Calculated properties

At the r²SCAN level, an O atom (bonded to 3 Ga; 2.78 Å from the defect) at an O vacancy with one H 2.2 Å away (charge -1; as H on metal; the missing O was bonded to 2 Ga and 1 Zn; the metals nearest to the vacant site are Ga at 1.6 Å, Ga at 1.7 Å, Zn at 2.4 Å, Ga at 3.0 Å and Ga at 3.1 Å) in amorphous Ga-Zn oxide (Ga:Zn = 5:1) (remark: such values missed their lab check; a learned potential made the glass; metals trap two of the electrons) shows a NQCC C_Q for ¹⁷O of 6.05 MHz and an EFG asymmetry parameter η of 0.36.

At the r²SCAN level, an O atom (neighbours Ga at 1.86 Å (which has 4 O), Ga at 1.90 Å (4 O), Ga at 2.03 Å (5 O); 2.52 Å from the defect) at an O vacancy (charge +2; the missing O was bonded to 1 In and 2 Ga; nearest metals Ga at 2.6 Å, In at 2.6 Å, Ga at 2.8 Å, Ga at 3.0 Å and Ga at 3.2 Å) in amorphous In-Ga-Zn oxide (In:Ga:Zn = 1:4:1) (remark: such values missed their lab check; a learned potential made the glass) shows a NQCC C_Q for ¹⁷O of 5.53 MHz and an EFG asymmetry parameter η of 0.49.